Simulation summary

Within LDA, the (100) surface of Mo2AsP (Pmn21) (9.9 Å film) (remark: doubtful: it includes the strain energy of another functional's geometry) is found to have a surface formation energy of 2.15 J/m^2.
The (110) surface of Mo5As4 (I4/m) (20.3 Å film) was studied in PBE (remark: doubtful: it includes the strain energy of another functional's geometry), where its surface formation energy equals 0.96 J/m^2.
Within PBEsol, the (11-20) surface of ScGaZnO4 (R3m) (6.5 Å film) is found to have a surface formation energy of 1.11 J/m^2.
The (11-20) surface of rhombohedral Ga2NP (R3m) (film 7.0 angstroms in thickness) was studied in vdW-DF-cx (remark: doubtful: it includes the strain energy of another functional's geometry), where its surface formation energy equals 0.71 J/m^2.